With BEEF-vdW on rescaled rev-vdW-DF2 geometries, we obtain for the Pd(111) slab with a single Ir-for-Pd substitution at 2.3 Å depth (remark: the same calculation in rev-vdW-DF2 missed its lab check on pure metals) a substitution energy (Ir taken from solid Ir, Pd returned to solid Pd) of 0.51 eV and a segregation energy (from the like site 4.5 Å deep, negative if this site is favored) of 0.03 eV.